Simulation summary

With HSE12s, we obtain for a (110) film of La2AlSi (about 10 Å thick (on the ordered crystal's own axes), with Y for the outermost La) a work function of 3.10 eV.
With MACE-MPA-0 (machine-learned potential), we obtain for YRhZn (space group P-62m) a volume of 19.2 Å³ per atom.
With DFT (LDA), we obtain for RhBi4(110) surface (space group #125) (slab thickness = 6.6 Å) a work function of 4.05 eV.
With DFT (LDA), we obtain for Cr3MnGa2 (space group #99) a density of states within about 0.4 eV of the Fermi level of 0.814 states/eV per atom.
With hybrid DFT (HSE06), we obtain for BeZnGe2As4 (space group #82) a theoretical band gap of 1.29 eV.
With hybrid DFT (HSE06), we obtain for Hf2NbVN4 (space group Cm) (remark: doubtful: it includes the strain energy of another functional's geometry) a formation energy of -1.46 eV per atom.
Calculations on β-cobalt(II) pyroarsenate (space group #12) with DFT (PBEsol) (remark: doubtful: it relaxed to a cell whose proportions differ from the given one's by over 8%) yield a formation energy of -0.99 eV per atom.
With hybrid DFT (HSE06), we obtain for the (010) surface of Na6CdGe2 (space group C2/m) (7.8 Å film) a density of states within about 0.2 eV of the Fermi level of 0.349 states/eV per atom.